* NiCr2ReO6 (R-3): r2SCAN+U formation energy per atom -1.8 eV per atom
* Bi₂IrVTe₆ (P2₁): r2SCAN+rVV10 mass density 8.24 g/cm3, energy relative to the most stable decomposition products 69 meV/atom, crystal binding energy relative to isolated atoms 3.56 eV per atom
* MnFeGa2Rh4O12 (P-6m2): r2SCAN+U mean atomic volume 11 Å³ per atom
* Mn7Al19 (P-3m1), (01-11) surface: r²SCAN γ_surf 1.5 J/m²